wurtz-stannite MgCu2SiS4, lutetium dopant on a magnesium site, 1 of 4 replaced / SOGGA11 (remark: doubtful: the moment doesn't fit the electron count, so bands are partly filled on this k-mesh) / total spin moment per cell 0.629 Bohr magnetons / largest local spin magnetic moment μ_spin 0.107 Bohr magnetons